DFT results

Within PBEsol (partly with r2SCAN force constants) + T-matrix and Boltzmann transport, a silicon dopant on a nitrogen site in cubic boron nitride (1 × 10^20 defects per cm^3, each with charge +2 and 3 unpaired electrons, no phonon scattering by free carriers) (remark: the same calculation in r2SCAN missed its lab check on dopants that give free carriers; leaves out scattering by the defect's spin or reorientation; from a small supercell, whose images affect the defect strongly) is found to have a mean phonon-defect scattering rate τ⁻¹ at 3 THz from the mass perturbation V_M alone of 0.031 ns⁻¹, a mean phonon-defect scattering rate τ⁻¹ at 4 THz from the mass perturbation V_M alone of 0.10 ns⁻¹, a mean phonon-defect scattering rate τ⁻¹ at 6 THz from the mass perturbation V_M alone of 0.63 ns⁻¹, a mean phonon-defect scattering rate τ⁻¹ at 8 THz from the mass perturbation V_M alone of 2.6 ns⁻¹, a mean phonon-defect scattering rate τ⁻¹ at 12 THz from the mass perturbation V_M alone of 32 ns⁻¹ and a mean phonon-defect scattering rate τ⁻¹ at 16 THz from the mass perturbation V_M alone of 59 ns⁻¹.

A titanium dopant on a zinc site in wurtzite zinc(II) oxide (P6_3mc) (net charge +2 per defect, number density 1 x 10^20/cm^3, scattering by free charge carriers excluded) was studied in PBEsol (partly with r2SCAN force constants) + T-matrix and Boltzmann transport (remark: the same calculation in r2SCAN missed its lab check on dopants that give free carriers; the longest shear waves are probably too slow), where its mean phonon-defect scattering rate τ⁻¹ at 0.5 THz from the mass perturbation V_M alone equals 0.00090 ns⁻¹ and its mean phonon-defect scattering rate τ⁻¹ at 1 THz from the mass perturbation V_M alone equals 0.014 ns⁻¹.

Within PBEsol (partly with r2SCAN force constants) + T-matrix and Boltzmann transport, a silicon dopant on a hafnium site in m-hafnium dioxide (1×10²⁰ cm⁻³ neutral defects, Si displaced from the lattice site after relaxation) (remark: the same calculation in r2SCAN missed its lab check; the host's anharmonic force constants fit less well than usual; rough, as an atom is too loosely held to be harmonic) is found to have a mean phonon-defect scattering rate τ⁻¹ at 1.5 THz from the mass perturbation V_M alone of 0.75 ns⁻¹, a mean phonon-defect scattering rate τ⁻¹ at 2 THz from the mass perturbation V_M alone of 2.3 ns⁻¹, a mean phonon-defect scattering rate τ⁻¹ at 3 THz from the mass perturbation V_M alone of 12 ns⁻¹, a mean phonon-defect scattering rate τ⁻¹ at 4 THz from the mass perturbation V_M alone of 38 ns⁻¹, a mean phonon-defect scattering rate τ⁻¹ at 6 THz from the mass perturbation V_M alone of 51 ns⁻¹ and a mean phonon-defect scattering rate τ⁻¹ at 8 THz from the mass perturbation V_M alone of 20 ns⁻¹.

An iridium dopant on a gallium site in hexagonal gallium(III) nitride (net charge +2 per defect, number density 1 x 10^20/cm^3, scattering by free charge carriers excluded) was studied in PBEsol (partly with r2SCAN force constants) + T-matrix and Boltzmann transport (remark: the same calculation in r2SCAN missed its lab check on dopants that give free carriers; from a small supercell, whose images affect the defect strongly), where its mean phonon-defect scattering rate τ⁻¹ at 1 THz from the mass perturbation V_M alone equals 0.17 ns⁻¹, its mean phonon-defect scattering rate τ⁻¹ at 1.5 THz from the mass perturbation V_M alone equals 1.1 ns⁻¹, its mean phonon-defect scattering rate τ⁻¹ at 2 THz from the mass perturbation V_M alone equals 5.3 ns⁻¹, its mean phonon-defect scattering rate τ⁻¹ at 3 THz from the mass perturbation V_M alone equals 110 ns⁻¹, its mean phonon-defect scattering rate τ⁻¹ at 4 THz from the mass perturbation V_M alone equals 61 ns⁻¹ and its mean phonon-defect scattering rate τ⁻¹ at 6 THz from the mass perturbation V_M alone equals 31 ns⁻¹.

P on Al's site in zinc-blende AlAs (F-43m) (charge +2, no free-carrier scattering, 1e20 defects/cm³) was studied in PBEsol (partly with r2SCAN force constants) + T-matrix and Boltzmann transport (remark: the same calculation in r2SCAN missed its lab check on dopants that give free carriers), where its mean phonon-defect scattering rate τ⁻¹ at 0.5 THz from the mass perturbation V_M alone equals 5.7e-05 ns⁻¹, its mean phonon-defect scattering rate τ⁻¹ at 1 THz from the mass perturbation V_M alone equals 0.0011 ns⁻¹, its mean phonon-defect scattering rate τ⁻¹ at 1.5 THz from the mass perturbation V_M alone equals 0.0073 ns⁻¹, its mean phonon-defect scattering rate τ⁻¹ at 2 THz from the mass perturbation V_M alone equals 0.046 ns⁻¹, its mean phonon-defect scattering rate τ⁻¹ at 3 THz from the mass perturbation V_M alone equals 0.27 ns⁻¹ and its mean phonon-defect scattering rate τ⁻¹ at 4 THz from the mass perturbation V_M alone equals 0.23 ns⁻¹.

Arsenic at a substitutional site in diamond-cubic germanium (net charge +1 per defect, number density 1 x 10^20/cm^3, scattering by free charge carriers excluded) was studied in r2SCAN + T-matrix and Boltzmann transport (remark: this method missed its lab check on dopants that give free carriers), where its mean phonon-defect scattering rate τ⁻¹ at 0.5 THz from the mass perturbation V_M alone equals 1.1e-05 ns⁻¹, its mean phonon-defect scattering rate τ⁻¹ at 1 THz from the mass perturbation V_M alone equals 0.00020 ns⁻¹, its mean phonon-defect scattering rate τ⁻¹ at 1.5 THz from the mass perturbation V_M alone equals 0.0014 ns⁻¹, its mean phonon-defect scattering rate τ⁻¹ at 2 THz from the mass perturbation V_M alone equals 0.012 ns⁻¹, its mean phonon-defect scattering rate τ⁻¹ at 3 THz from the mass perturbation V_M alone equals 0.033 ns⁻¹ and its mean phonon-defect scattering rate τ⁻¹ at 4 THz from the mass perturbation V_M alone equals 0.014 ns⁻¹.

A germanium dopant on an aluminum site in cubic aluminum antimonide (net charge +1 per defect, number density 1 x 10^20/cm^3, scattering by free charge carriers excluded) was studied in HSE06 (partly with r2SCAN force constants) + T-matrix and Boltzmann transport (remark: the same calculation in r2SCAN missed its lab check on dopants that give free carriers), where its mean phonon-defect scattering rate τ⁻¹ at 0.5 THz from the mass perturbation V_M alone equals 0.0092 ns⁻¹, its mean phonon-defect scattering rate τ⁻¹ at 1 THz from the mass perturbation V_M alone equals 0.21 ns⁻¹, its mean phonon-defect scattering rate τ⁻¹ at 1.5 THz from the mass perturbation V_M alone equals 2.8 ns⁻¹, its mean phonon-defect scattering rate τ⁻¹ at 2 THz from the mass perturbation V_M alone equals 12 ns⁻¹ and its mean phonon-defect scattering rate τ⁻¹ at 3 THz from the mass perturbation V_M alone equals 7.3 ns⁻¹.

A niobium dopant on a germanium site in zinc-blende GeSi (modeled as ordered, net defect charge -1 e, 2S = 2, defects at 1 × 10²⁶ m⁻³, scattering by free carriers omitted) was studied in r2SCAN + T-matrix and Boltzmann transport (remark: this method missed its lab check on dopants that give free carriers; leaves out scattering by the defect's spin or reorientation; the real, disordered material conducts heat much less well), where its mean phonon-defect scattering rate τ⁻¹ at 0.5 THz from the mass perturbation V_M alone equals 0.00077 ns⁻¹, its mean phonon-defect scattering rate τ⁻¹ at 1 THz from the mass perturbation V_M alone equals 0.014 ns⁻¹, its mean phonon-defect scattering rate τ⁻¹ at 1.5 THz from the mass perturbation V_M alone equals 0.087 ns⁻¹, its mean phonon-defect scattering rate τ⁻¹ at 2 THz from the mass perturbation V_M alone equals 0.43 ns⁻¹, its mean phonon-defect scattering rate τ⁻¹ at 3 THz from the mass perturbation V_M alone equals 6.8 ns⁻¹ and its mean phonon-defect scattering rate τ⁻¹ at 4 THz from the mass perturbation V_M alone equals 5.6 ns⁻¹.

Within r2SCAN + T-matrix and Boltzmann transport, a gallium dopant on a carbon site in 4H-silicon carbide (4H, C(h) site, charge state +1, 2 unpaired electrons, free-carrier scattering neglected, defect concentration 1×10²⁰ cm⁻³) (remark: this method missed its lab check on dopants that give free carriers; leaves out scattering by the defect's spin or reorientation) is found to have a mean phonon-defect scattering rate τ⁻¹ at 2 THz from the mass perturbation V_M alone of 0.34 ns⁻¹, a mean phonon-defect scattering rate τ⁻¹ at 3 THz from the mass perturbation V_M alone of 2.1 ns⁻¹, a mean phonon-defect scattering rate τ⁻¹ at 4 THz from the mass perturbation V_M alone of 9.7 ns⁻¹, a mean phonon-defect scattering rate τ⁻¹ at 6 THz from the mass perturbation V_M alone of 150 ns⁻¹, a mean phonon-defect scattering rate τ⁻¹ at 8 THz from the mass perturbation V_M alone of 120 ns⁻¹ and a mean phonon-defect scattering rate τ⁻¹ at 12 THz from the mass perturbation V_M alone of 60 ns⁻¹.

A fluorine dopant on a phosphorus site in c-boron phosphide (1×10²⁰ defects per cm³ in the +1 charge state, 1 unpaired spin each, F displaced from the lattice site, without phonon-carrier scattering) was studied in PBEsol (partly with r2SCAN force constants) + T-matrix and Boltzmann transport (remark: the same calculation in r2SCAN missed its lab check on dopants that give free carriers; leaves out scattering by the defect's spin or reorientation; from a small supercell, whose images affect the defect strongly), where its mean phonon-defect scattering rate τ⁻¹ at 1.5 THz from the mass perturbation V_M alone equals 0.0056 ns⁻¹, its mean phonon-defect scattering rate τ⁻¹ at 2 THz from the mass perturbation V_M alone equals 0.018 ns⁻¹, its mean phonon-defect scattering rate τ⁻¹ at 3 THz from the mass perturbation V_M alone equals 0.093 ns⁻¹, its mean phonon-defect scattering rate τ⁻¹ at 4 THz from the mass perturbation V_M alone equals 0.31 ns⁻¹, its mean phonon-defect scattering rate τ⁻¹ at 6 THz from the mass perturbation V_M alone equals 2.2 ns⁻¹ and its mean phonon-defect scattering rate τ⁻¹ at 8 THz from the mass perturbation V_M alone equals 10 ns⁻¹.

Within r2SCAN + T-matrix and Boltzmann transport, an indium dopant on a magnesium site in B1 magnesia (net charge +1 per defect, number density 1 x 10^20/cm^3, scattering by free charge carriers excluded) (remark: this method missed its lab check on dopants that give free carriers) is found to have a mean phonon-defect scattering rate τ⁻¹ at 2 THz from the mass perturbation V_M alone of 2.0 ns⁻¹, a mean phonon-defect scattering rate τ⁻¹ at 3 THz from the mass perturbation V_M alone of 24 ns⁻¹, a mean phonon-defect scattering rate τ⁻¹ at 4 THz from the mass perturbation V_M alone of 320 ns⁻¹, a mean phonon-defect scattering rate τ⁻¹ at 6 THz from the mass perturbation V_M alone of 74 ns⁻¹, a mean phonon-defect scattering rate τ⁻¹ at 8 THz from the mass perturbation V_M alone of 29 ns⁻¹ and a mean phonon-defect scattering rate τ⁻¹ at 12 THz from the mass perturbation V_M alone of 21 ns⁻¹.

Within HSE06 (partly with r2SCAN force constants) + T-matrix and Boltzmann transport, Mg on Be's site in wurtzite BeO (P63mc) (neutral, 1e20 defects/cm³) (remark: the same calculation in r2SCAN missed its lab check) is found to have a mean phonon-defect scattering rate τ⁻¹ at 3 THz from the mass perturbation V_M alone of 0.15 ns⁻¹, a mean phonon-defect scattering rate τ⁻¹ at 4 THz from the mass perturbation V_M alone of 0.54 ns⁻¹, a mean phonon-defect scattering rate τ⁻¹ at 6 THz from the mass perturbation V_M alone of 4.0 ns⁻¹, a mean phonon-defect scattering rate τ⁻¹ at 8 THz from the mass perturbation V_M alone of 25 ns⁻¹, a mean phonon-defect scattering rate τ⁻¹ at 12 THz from the mass perturbation V_M alone of 45 ns⁻¹ and a mean phonon-defect scattering rate τ⁻¹ at 16 THz from the mass perturbation V_M alone of 65 ns⁻¹.

Within PBEsol (partly with r2SCAN force constants) + T-matrix and Boltzmann transport, boron at a substitutional site in cubic carbon (Fd-3m) (net charge -1 per defect, number density 1 x 10^20/cm^3, scattering by free charge carriers excluded) (remark: the same calculation in r2SCAN missed its lab check on dopants that give free carriers) is found to have a mean phonon-defect scattering rate τ⁻¹ at 4 THz from the mass perturbation V_M alone of 0.00045 ns⁻¹, a mean phonon-defect scattering rate τ⁻¹ at 6 THz from the mass perturbation V_M alone of 0.0023 ns⁻¹, a mean phonon-defect scattering rate τ⁻¹ at 8 THz from the mass perturbation V_M alone of 0.0079 ns⁻¹, a mean phonon-defect scattering rate τ⁻¹ at 12 THz from the mass perturbation V_M alone of 0.048 ns⁻¹, a mean phonon-defect scattering rate τ⁻¹ at 16 THz from the mass perturbation V_M alone of 0.25 ns⁻¹ and a mean phonon-defect scattering rate τ⁻¹ at 24 THz from the mass perturbation V_M alone of 0.94 ns⁻¹.

A scandium dopant on a silicon site in beta-silicon nitride (net charge -1 per defect, number density 1 x 10^20/cm^3, scattering by free charge carriers excluded) was studied in r2SCAN + T-matrix and Boltzmann transport (remark: this method missed its lab check on dopants that give free carriers; this method makes the pure crystal's conductivity far too high), where its mean phonon-defect scattering rate τ⁻¹ at 2 THz from the mass perturbation V_M alone equals 0.049 ns⁻¹, its mean phonon-defect scattering rate τ⁻¹ at 3 THz from the mass perturbation V_M alone equals 0.36 ns⁻¹, its mean phonon-defect scattering rate τ⁻¹ at 4 THz from the mass perturbation V_M alone equals 0.96 ns⁻¹, its mean phonon-defect scattering rate τ⁻¹ at 6 THz from the mass perturbation V_M alone equals 8.5 ns⁻¹, its mean phonon-defect scattering rate τ⁻¹ at 8 THz from the mass perturbation V_M alone equals 21 ns⁻¹ and its mean phonon-defect scattering rate τ⁻¹ at 12 THz from the mass perturbation V_M alone equals 19 ns⁻¹.

Ge on Al's site in α-Al2O3 (R-3c) (charge -3, Ge relaxed off the site, no free-carrier scattering, 1e20 defects/cm³) was studied in HSE06 (partly with r2SCAN force constants) + T-matrix and Boltzmann transport (remark: the same calculation in r2SCAN missed its lab check on dopants that give free carriers), where its mean phonon-defect scattering rate τ⁻¹ at 2 THz from the mass perturbation V_M alone equals 0.25 ns⁻¹, its mean phonon-defect scattering rate τ⁻¹ at 3 THz from the mass perturbation V_M alone equals 1.7 ns⁻¹, its mean phonon-defect scattering rate τ⁻¹ at 4 THz from the mass perturbation V_M alone equals 8.5 ns⁻¹, its mean phonon-defect scattering rate τ⁻¹ at 6 THz from the mass perturbation V_M alone equals 140 ns⁻¹, its mean phonon-defect scattering rate τ⁻¹ at 8 THz from the mass perturbation V_M alone equals 84 ns⁻¹ and its mean phonon-defect scattering rate τ⁻¹ at 12 THz from the mass perturbation V_M alone equals 38 ns⁻¹.

Within PBEsol (partly with r2SCAN force constants) + T-matrix and Boltzmann transport, an arsenic dopant on an oxygen site in beta-gallia (C2/m) (threefold-coordinated O site with two tetrahedral Ga neighbors, -1 charge state, As displaced off-site, free-carrier scattering neglected, defect concentration 1×10²⁰ cm⁻³) (remark: the same calculation in r2SCAN missed its lab check on dopants that give free carriers) is found to have a mean phonon-defect scattering rate τ⁻¹ at 1.5 THz from the mass perturbation V_M alone of 0.37 ns⁻¹, a mean phonon-defect scattering rate τ⁻¹ at 2 THz from the mass perturbation V_M alone of 1.7 ns⁻¹, a mean phonon-defect scattering rate τ⁻¹ at 3 THz from the mass perturbation V_M alone of 27 ns⁻¹, a mean phonon-defect scattering rate τ⁻¹ at 4 THz from the mass perturbation V_M alone of 15 ns⁻¹ and a mean phonon-defect scattering rate τ⁻¹ at 6 THz from the mass perturbation V_M alone of 24 ns⁻¹.

Within r2SCAN + T-matrix and Boltzmann transport, a boron dopant on a zinc site in rhombohedral indium gallium zinc oxide (R3m) (ordered model, q = +1, n_def = 1×10²⁰ cm⁻³, without phonon-carrier scattering) (remark: this method missed its lab check on dopants that give free carriers; the real, disordered material conducts heat much less well) is found to have a mean phonon-defect scattering rate τ⁻¹ at 0.5 THz from the mass perturbation V_M alone of 0.0035 ns⁻¹, a mean phonon-defect scattering rate τ⁻¹ at 1 THz from the mass perturbation V_M alone of 0.056 ns⁻¹, a mean phonon-defect scattering rate τ⁻¹ at 1.5 THz from the mass perturbation V_M alone of 0.28 ns⁻¹, a mean phonon-defect scattering rate τ⁻¹ at 2 THz from the mass perturbation V_M alone of 0.97 ns⁻¹, a mean phonon-defect scattering rate τ⁻¹ at 3 THz from the mass perturbation V_M alone of 10 ns⁻¹ and a mean phonon-defect scattering rate τ⁻¹ at 4 THz from the mass perturbation V_M alone of 25 ns⁻¹.

Within HSE06 (partly with r2SCAN force constants) + T-matrix and Boltzmann transport, a lanthanum dopant on an indium site in bixbyite indium sesquioxide (indium site of C2 point symmetry, uncharged, [defect] = 1 × 10²⁶ m⁻³) (remark: the same calculation in r2SCAN missed its lab check) is found to have a mean phonon-defect scattering rate τ⁻¹ at 0.5 THz from the mass perturbation V_M alone of 0.00065 ns⁻¹, a mean phonon-defect scattering rate τ⁻¹ at 1 THz from the mass perturbation V_M alone of 0.011 ns⁻¹, a mean phonon-defect scattering rate τ⁻¹ at 1.5 THz from the mass perturbation V_M alone of 0.062 ns⁻¹, a mean phonon-defect scattering rate τ⁻¹ at 2 THz from the mass perturbation V_M alone of 0.24 ns⁻¹, a mean phonon-defect scattering rate τ⁻¹ at 3 THz from the mass perturbation V_M alone of 2.1 ns⁻¹ and a mean phonon-defect scattering rate τ⁻¹ at 4 THz from the mass perturbation V_M alone of 4.9 ns⁻¹.

Within PBEsol (partly with r2SCAN force constants) + T-matrix and Boltzmann transport, a potassium dopant on an aluminum site in 2H-aluminum nitride (net charge -2 per defect, number density 1 x 10^20/cm^3, scattering by free charge carriers excluded) (remark: the same calculation in r2SCAN missed its lab check on dopants that give free carriers) is found to have a mean phonon-defect scattering rate τ⁻¹ at 2 THz from the mass perturbation V_M alone of 0.028 ns⁻¹, a mean phonon-defect scattering rate τ⁻¹ at 3 THz from the mass perturbation V_M alone of 0.16 ns⁻¹, a mean phonon-defect scattering rate τ⁻¹ at 4 THz from the mass perturbation V_M alone of 0.61 ns⁻¹, a mean phonon-defect scattering rate τ⁻¹ at 6 THz from the mass perturbation V_M alone of 6.8 ns⁻¹, a mean phonon-defect scattering rate τ⁻¹ at 8 THz from the mass perturbation V_M alone of 17 ns⁻¹ and a mean phonon-defect scattering rate τ⁻¹ at 12 THz from the mass perturbation V_M alone of 15 ns⁻¹.

A germanium dopant on a boron site in cubic boron arsenide (net charge +1 per defect, number density 1 x 10^20/cm^3, scattering by free charge carriers excluded) was studied in PBEsol (partly with r2SCAN force constants) + T-matrix and Boltzmann transport (remark: the same calculation in r2SCAN missed its lab check on dopants that give free carriers; from a small supercell, whose images affect the defect strongly), where its mean phonon-defect scattering rate τ⁻¹ at 1.5 THz from the mass perturbation V_M alone equals 0.20 ns⁻¹, its mean phonon-defect scattering rate τ⁻¹ at 2 THz from the mass perturbation V_M alone equals 0.74 ns⁻¹, its mean phonon-defect scattering rate τ⁻¹ at 3 THz from the mass perturbation V_M alone equals 7.2 ns⁻¹, its mean phonon-defect scattering rate τ⁻¹ at 4 THz from the mass perturbation V_M alone equals 46 ns⁻¹, its mean phonon-defect scattering rate τ⁻¹ at 6 THz from the mass perturbation V_M alone equals 19 ns⁻¹ and its mean phonon-defect scattering rate τ⁻¹ at 8 THz from the mass perturbation V_M alone equals 12 ns⁻¹.

Cobalt at a substitutional site in diamond cubic silicon (Fd-3m) (net charge -1 per defect, number density 1 x 10^20/cm^3, scattering by free charge carriers excluded) was studied in r2SCAN + T-matrix and Boltzmann transport (remark: this method missed its lab check on dopants that give free carriers; rough, as its electronic state depends on the k-points; its structure depends on the supercell's size), where its mean phonon-defect scattering rate τ⁻¹ at 1 THz from the mass perturbation V_M alone equals 0.034 ns⁻¹, its mean phonon-defect scattering rate τ⁻¹ at 1.5 THz from the mass perturbation V_M alone equals 0.20 ns⁻¹, its mean phonon-defect scattering rate τ⁻¹ at 2 THz from the mass perturbation V_M alone equals 0.78 ns⁻¹, its mean phonon-defect scattering rate τ⁻¹ at 3 THz from the mass perturbation V_M alone equals 11 ns⁻¹, its mean phonon-defect scattering rate τ⁻¹ at 4 THz from the mass perturbation V_M alone equals 51 ns⁻¹ and its mean phonon-defect scattering rate τ⁻¹ at 6 THz from the mass perturbation V_M alone equals 27 ns⁻¹.

A magnesium dopant on an indium site in zinc-blende indium(III) arsenide (net charge -1 per defect, number density 1 x 10^20/cm^3, scattering by free charge carriers excluded) was studied in HSE06 (partly with r2SCAN force constants) + T-matrix and Boltzmann transport (remark: the same calculation in r2SCAN missed its lab check on dopants that give free carriers; the change in the bonds probably reaches beyond the atoms calculated), where its mean phonon-defect scattering rate τ⁻¹ at 0.5 THz from the mass perturbation V_M alone equals 0.033 ns⁻¹, its mean phonon-defect scattering rate τ⁻¹ at 1 THz from the mass perturbation V_M alone equals 0.65 ns⁻¹, its mean phonon-defect scattering rate τ⁻¹ at 1.5 THz from the mass perturbation V_M alone equals 6.1 ns⁻¹ and its mean phonon-defect scattering rate τ⁻¹ at 2 THz from the mass perturbation V_M alone equals 39 ns⁻¹.

A lead dopant on an indium site in zinc-blende indium(III) phosphide (net charge +1 per defect, number density 1 x 10^20/cm^3, scattering by free charge carriers excluded) was studied in HSE06 (partly with r2SCAN force constants) + T-matrix and Boltzmann transport (remark: the same calculation in r2SCAN missed its lab check on dopants that give free carriers), where its mean phonon-defect scattering rate τ⁻¹ at 0.5 THz from the mass perturbation V_M alone equals 0.033 ns⁻¹, its mean phonon-defect scattering rate τ⁻¹ at 1 THz from the mass perturbation V_M alone equals 0.99 ns⁻¹, its mean phonon-defect scattering rate τ⁻¹ at 1.5 THz from the mass perturbation V_M alone equals 25 ns⁻¹, its mean phonon-defect scattering rate τ⁻¹ at 2 THz from the mass perturbation V_M alone equals 30 ns⁻¹ and its mean phonon-defect scattering rate τ⁻¹ at 3 THz from the mass perturbation V_M alone equals 16 ns⁻¹.

Within r2SCAN + T-matrix and Boltzmann transport, a germanium dopant on a tin site in rutile stannic oxide (defect conc. 1E20/cm³, charge 0) (remark: this method missed its lab check) is found to have a mean phonon-defect scattering rate τ⁻¹ at 1.5 THz from the mass perturbation V_M alone of 0.12 ns⁻¹, a mean phonon-defect scattering rate τ⁻¹ at 2 THz from the mass perturbation V_M alone of 0.41 ns⁻¹, a mean phonon-defect scattering rate τ⁻¹ at 3 THz from the mass perturbation V_M alone of 2.9 ns⁻¹, a mean phonon-defect scattering rate τ⁻¹ at 4 THz from the mass perturbation V_M alone of 16 ns⁻¹, a mean phonon-defect scattering rate τ⁻¹ at 6 THz from the mass perturbation V_M alone of 28 ns⁻¹ and a mean phonon-defect scattering rate τ⁻¹ at 8 THz from the mass perturbation V_M alone of 21 ns⁻¹.